Nb3ZnC2 (space group P6_3/mmc, hexagonal)
functional: r2SCAN meta-GGA
ε2^inter(3 eV): 17
ε2^inter(5 eV): 9.1

Sc3PdPt2 (space group P-3m1)
functional: r2SCAN meta-GGA
ε2^inter(3 eV): 3.3
ε2^inter(5 eV): 18

NbPt12Ga3 (space group P4/mmm, tetragonal)
functional: r2SCAN meta-GGA
ε2^inter(3 eV): 22
ε2^inter(5 eV): 7.3

ScMgAg2 (space group P4/mmm, tetragonal)
functional: r2SCAN meta-GGA
ε2^inter(0.5 eV): 62
ε2^inter(0.75 eV): 32
ε2^inter(1 eV): 16
ε2^inter(1.25 eV): 15
ε2^inter(1.5 eV): 12
ε2^inter(2 eV): 13